First-principles data

transition-state theory on rev-vdW-DF2//r2SCAN+rVV10 gives the reaction OctSH → C8H17S* + H* (by S-H scission, opening one of the surface's Si-O bonds; OctSH = 1-octanethiol) on amorphous SiO2 with 4.1 OH per nm² (2.90 nm² cell, gas at 10 Pa) (remark: this method missed its lab check on sticking probabilities; a lower path may exist; one patch of a glass that a learned potential made; the slab has a lower form; with estimated vibrations) an Arrhenius E$_a$ of the reaction from the adsorbed state at 250 °C of 1.67 eV, a log10(k/s⁻¹) from the adsorbed state at 250 °C of -4.1, a log10 of the rate constant of the reverse reaction in s⁻¹ at 250 °C of 4.0 and a log10(forward TOF / s⁻¹) at 250 °C, without the back reaction of -9.8.
transition-state theory on rev-vdW-DF2//r2SCAN+rVV10 gives the reaction [C2H3O2]* + Ru(tmm)(CO)3 → [C2H3O2]Ru(tmm)(CO)2* + CO (Ru(tmm)(CO)3 = tricarbonyl(trimethylenemethane)ruthenium) at a full inhibitor layer of acetic acid (bound by AcOH + NH2* → C2H3O2* + NH3; 4.3 per nm²) on amorphous Si$_3$N$_4$, surface groups: 4.3 NH$_2$/nm² + 4.3 NH/nm² (at a gas pressure of 10 Pa, in a 1.16 nm² simulation cell) (remark: not checked against measurements; an unconfirmed saddle; its edge-sharing tetrahedra may be unusually reactive; one patch of a glass that a learned potential made; the slab has a lower form; with estimated vibrations) an Arrhenius E$_a$ of the reaction from the adsorbed state at 250 °C of 1.90 eV, a log10(k/s⁻¹) from the adsorbed state at 250 °C of -4.8, a log10 of the rate constant of the reverse reaction in s⁻¹ at 250 °C of 8.2 and a log10 of the reaction probability at 250 °C of -18.1.